Simulation summary

| compound | system | method | remark | result |
|---|---|---|---|---|
| amorphous Si₂N₂O with NH₂, OH and NH surface densities of 1.7, 3.4 and 3.4 nm⁻², respectively | etch step (*N)(*O)2SiF + HCl(g) → (*N)(*O)SiClF + *OH (HCl breaking the Si-O back bond), at the Si that starts bonded to F at 1.59, O at 1.62, O at 1.62 and N at 1.70 Å, whose 1.62 Å bond breaks, 1.18 nm² cell | transition-state theory on r2SCAN+rVV10 | this method missed its lab check on barriers; a proton is already shared or passed in the adsorbed state; its edge-sharing tetrahedra may be unusually reactive; one patch of a glass that a learned potential made; one site of one small amorphous model; the surface is metastable, as it has a lower form | log10 of the rate constant in s⁻¹ for passage from the adsorbed state through the TS at 25 °C -8.5; log10 of the rate constant in s⁻¹ for passage from the adsorbed state through the TS at 250 °C 0.6; log10 of the rate constant in s⁻¹ for passage from the adsorbed state through the TS at 600 °C 5.5 |
| amorphous SiO₂ with a surface OH density of 4.1 nm⁻² | reaction O-H* + O-Nb(OEt)4* → (O)2Nb(OEt)3* + EtOH (later ligand exchange; following O-H* + Nb(OEt)5 → O-Nb(OEt)4* + EtOH; the grafted Nb is bonded to one O and one OH of the surface), 1.45 nm² cell | r2SCAN+rVV10 | one patch of a glass that a learned potential made | highest occupied level of the slab relative to the vacuum level after the reaction and removal of any gaseous product -6.82 eV; vacuum-referenced LUMO level of the slab after the step and desorption of any gaseous product -2.31 eV; difference in surface-normal dipole per cell, reacted surface without any gaseous product minus the step's starting surface (positive towards the vacuum) 0.38 e Å |